DFT results

Calculations on Y6Pd2N in P21/c with r²SCAN yield a field gradient Vzz (N) of -0.50 ×10²¹ V/m², a field gradient's asymmetry (N) of 0.61, a quadrupole coupling size (N) of 0.249 MHz and a highest NQR line (N) of 0.224 MHz.